First-principles data

CsTlF3 [Pm-3m] by PBE+D3(BJ) => density of states within about 0.2 eV of the Fermi level 0.194 states/eV per atom
TaVSe5 [I4mm], in the unit cell of TaNbSe5 by optB86b-vdW => density of states within about 0.2 eV of the Fermi level 0.606 states/eV per atom, spin polarisation near the Fermi level 38.49 %, largest spin moment on one atom 0.951 μB
BaIn4Si3 [P4/mmm] by revTPSS => density of states within about 0.2 eV of the Fermi level 0.470 states/eV per atom
Cr3Si-type Zr3Hg by GGA-PBEsol => density of states within about 0.2 eV of the Fermi level 0.735 states/eV per atom
GeSn2C2 [Imm2] by GGA-PBE => density of states within about 0.2 eV of the Fermi level 0.346 states/eV per atom
InNbO2 [R-3m] by GGA-PBEsol (remark: doubtful) => density of states within about 0.2 eV of the Fermi level 0.480 states/eV per atom
Na4MnN2S [P4/mmm], under an applied pressure of 4.5 GPa by rSCAN => density of states within about 0.2 eV of the Fermi level 0.227 states/eV per atom
ordered Zn0.5Cd0.5O [P4/mmm] by GGA-PBEsol (remark: doubtful) => density of states within about 0.2 eV of the Fermi level 0.043 states/eV per atom
MgAuAl [F-43m] by GGA-PBE => density of states within about 0.2 eV of the Fermi level 0.409 states/eV per atom, mean Fermi velocity 10.08 10⁵ m/s
HfTiVN3 [I4mm], +2.4% equibiaxial strain in (001) by AM05 => density of states within about 0.2 eV of the Fermi level 0.599 states/eV per atom
AlGa3N2Sb2 [Cm], under an applied pressure of 4.5 GPa by GGA-PBE => density of states within about 0.2 eV of the Fermi level 0.210 states/eV per atom
Si3GeSn2 [Imm2] by LDA (remark: doubtful) => density of states within about 0.2 eV of the Fermi level 0.046 states/eV per atom
NaHgB2C2 [P-3m1] by r2SCAN+rVV10 => density of states within about 0.2 eV of the Fermi level 0.252 states/eV per atom
Na2InPb [F-43m] by PBEsol+D3(BJ) => density of states within about 0.2 eV of the Fermi level 0.579 states/eV per atom, mean Fermi velocity 6.806 10⁵ m/s
Ru7Co [Cmmm], in the unit cell of Fe7Co by GGA-PBE => density of states within about 0.2 eV of the Fermi level 1.267 states/eV per atom, spin polarisation near the Fermi level -13.98 %, largest spin moment on one atom 0.653 μB
InSn [Cmme] by r²SCAN => density of states within about 0.2 eV of the Fermi level 0.441 states/eV per atom, mean Fermi velocity 11.03 10⁵ m/s
V4N [Pm-3m] by BLYP => density of states within about 0.2 eV of the Fermi level 1.396 states/eV per atom
Mo3Co [Pm-3n], in the unit cell of Mo3Ir by GGA-PBEsol (remark: doubtful) => density of states within about 0.2 eV of the Fermi level 1.154 states/eV per atom
CuPF4 [Cmmm], under an applied pressure of 12 GPa by RPBE => density of states within about 0.2 eV of the Fermi level 0.506 states/eV per atom, largest spin moment on one atom 0.185 μB
SnPbSi [Cm], in the unit cell of SnGeSi by GGA-PBEsol (remark: doubtful) => density of states within about 0.2 eV of the Fermi level 0.086 states/eV per atom
W2MoSi6 [Fmmm], -0.8% strain applied along the [010] axis by GGA-PBE (remark: doubtful) => density of states within about 0.2 eV of the Fermi level 0.084 states/eV per atom
W2MoN3 [Immm], in the unit cell of Hf2MoN3 by GGA-PBE => density of states within about 0.2 eV of the Fermi level 0.868 states/eV per atom
ordered PdSi0.25Ge0.75 [Pm], under an applied pressure of 10 GPa by GGA-PBEsol => density of states within about 0.2 eV of the Fermi level 0.234 states/eV per atom
B20 NiSi, -1% strain applied along the [001] axis by vdW-DF-cx => density of states within about 0.2 eV of the Fermi level 0.330 states/eV per atom
face-centered cubic Pd by GGA-PBE => density of states within about 0.2 eV of the Fermi level 2.227 states/eV per atom, mean Fermi velocity 2.757 10⁵ m/s, shear modulus (Hill average) 42.71 GPa, Young's modulus (Hill average) 118.2 GPa, elastic constant C11 200.2 GPa, elastic constant C12 152.5 GPa; vs measured: shear modulus 43.5 GPa (fcc), Young's modulus 112 GPa (in tension), C11 227.1 GPa (cubic, single crystal), C12 176.1 GPa (fcc, 0 K)
NbMo3 [Pm-3n] by r²SCAN => density of states within about 0.2 eV of the Fermi level 0.681 states/eV per atom
Ag2Br3 [R-3c] by GGA-PBEsol => density of states within about 0.2 eV of the Fermi level 1.001 states/eV per atom
FeNbSe4 [P-6m2], +2.4% biaxial strain in the (0001) plane by LDA => density of states within about 0.2 eV of the Fermi level 0.768 states/eV per atom, spin polarisation near the Fermi level -20.67 %, largest spin moment on one atom 1.603 μB
Hf2ZrSe3Te3 [P3m1] by PBE+D3(BJ) => density of states within about 0.2 eV of the Fermi level 0.238 states/eV per atom, shear modulus (Hill average) 23.58 GPa, Young's modulus (Hill average) 56.55 GPa, elastic constant C11 84.05 GPa, elastic constant C12 14.73 GPa, elastic constant C13 11.41 GPa
NiAs [Fm-3m] by revPBE => density of states within about 0.2 eV of the Fermi level 0.683 states/eV per atom, energy relative to the P63/mmc structure 294.7 meV/atom
AgSe [F-43m] by LDA => density of states within about 0.2 eV of the Fermi level 0.809 states/eV per atom, mean Fermi velocity 5.490 10⁵ m/s
TaW2MoN4 [P-3m1], -2.4% biaxial strain in the (0001) plane, other dimensions held by GGA-PBEsol => density of states within about 0.2 eV of the Fermi level 0.392 states/eV per atom, energy relative to the unstrained cell 34.59 meV/atom, mean in-plane stress, positive in tension -23.91 GPa